LDA gives hexagonal GaI3O9 (space group P63) ((0001)-plane biaxial strain: +3.6%) an electron effective mass of 0.93 electron masses.